tetragonal Ba4 In1 Mg3 Sr8 (I4mm) by LDA → D(E) averaged from about 0.4 eV below to about 0.4 eV above EF 1.030 states/eV per atom
monoclinic O1 Pt1 S3 Ti1 (Cm) by r2SCAN → D(E) averaged from about 0.4 eV below to about 0.4 eV above EF 0.382 states/eV per atom
vanadium dioxide(R), Sn_V, 1 in 8 by vdW-DF-cx → D(E) averaged from about 0.4 eV below to about 0.4 eV above EF 0.475 states/eV per atom, spin polarization ratio near the Fermi energy 77.00 %, net spin magnetization integrated over the cell 6.972 μ_B, largest atomic spin magnetic moment 1.243 μ_B
tetragonal Al4 Ni2 Rh1 Ru1 (P4/mmm) by HISS → D(E) averaged from about 0.4 eV below to about 0.4 eV above EF 0.283 states/eV per atom
cubic silver(I) arsenate (P-43n) by rMS-RPBEl (remark: doubtful: the average over energy may be far from the value at the Fermi level itself, and can even change the other way) → D(E) averaged from about 0.4 eV below to about 0.4 eV above EF 0.297 states/eV per atom
cubic P3 Ti4 (I-43d), S_P, 1 in 12 by LDA → D(E) averaged from about 0.4 eV below to about 0.4 eV above EF 0.742 states/eV per atom
tetragonal Al2 Y1 Zn2 (I4/mmm), neutral Y_Al, 25-atom cell by HSE06 → D(E) averaged from about 0.4 eV below to about 0.4 eV above EF 0.281 states/eV per atom
Pd3Ag2Sb (P2/m) by HISS → D(E) averaged from about 0.4 eV below to about 0.4 eV above EF 0.294 states/eV per atom